DFT results

formula	case	method	remark	energy of the final state relative to the neutral dangling bond alone and H2S in the gas [eV]
near-interface dangling-bond defect on a Si atom bonded to three C atoms, in SiO2 on the polar (0001)/(000-1) surfaces of 4H-SiC	0.8 Å into the 4H-SiC from interface 1, the Si face, (0001), of 4H-SiC against SiO2, total charge 0, reaction: Si• + H2S → Si-SH + H	RPBE	one path at one site in one model; the end is hardly a minimum; not checked against measurements	3.22